Computed values

Within DFT-r2SCAN, orthorhombic Cu1 Hf1 Mo1 Ti1 (space group Imm2, #44) is found to have a density of states within about 0.4 eV of the Fermi level of 0.713 states/eV per atom. Within rSCAN, CuPt-type Ga₂SbAs (m/n superlattice, m = 1, n = 1) is found to have a density of states within about 0.4 eV of the Fermi level of 0.034 states/eV per atom. Within WC, tetragonal cobalt distannide (space group I4/mcm, #140) is found to have a density of states within about 0.4 eV of the Fermi level of 0.582 states/eV per atom. Within HSE12s, orthorhombic Bi1 Cd1 In1 Mg1 (space group Pmmm, #47) is found to have a density of states within about 0.4 eV of the Fermi level of 0.351 states/eV per atom and a highest zone-centre vibration of the computed cell of 176.4 cm⁻¹. orthorhombic ditungsten nitride (space group Pmmn, #59) was studied in DFT-HSE06, where its density of states within about 0.4 eV of the Fermi level equals 0.268 states/eV per atom and its highest zone-centre vibration of the computed cell equals 609.1 cm⁻¹. monoclinic Ag1 Al2 Co2 (space group Cm, #8) was studied in DFT-PBEsol, where its density of states within about 0.4 eV of the Fermi level equals 0.849 states/eV per atom, its spin polarisation near the Fermi level equals -39.02 % and its largest spin moment on one atom equals 1.134 μB. Within r2SCAN+rVV10, monoclinic Co2 La1 Ru1 (space group C2/m, #12) is found to have a density of states within about 0.4 eV of the Fermi level of 0.761 states/eV per atom, a spin polarisation near the Fermi level of -36.84 % and a largest spin moment on one atom of 1.534 μB. Within DFT-HSE06, orthorhombic Fe2 Ni1 Si1 (space group Imm2, #44) is found to have a density of states within about 0.4 eV of the Fermi level of 0.152 states/eV per atom, a spin polarisation near the Fermi level of 60.10 % and a largest spin moment on one atom of 3.245 μB. Within DFT-r2SCAN, tetragonal Ag1 Ba2 Co1 N1 (space group P4/mmm, #123) is found to have a density of states within about 0.4 eV of the Fermi level of 0.463 states/eV per atom. Within DFT-HSE06, tetragonal Co3 Sc1 Ti2 (space group P4/mmm, #123) is found to have a density of states within about 0.4 eV of the Fermi level of 0.337 states/eV per atom. monoclinic Re2 S1 Se6 Te1 W2 (space group Pm, #6) was studied in HISS, where its density of states within about 0.4 eV of the Fermi level equals 0.293 states/eV per atom. monoclinic Ge1 Ti1 (space group P2₁/m, #11) was studied in r2SCAN+SOC, where its density of states within about 0.4 eV of the Fermi level equals 0.518 states/eV per atom.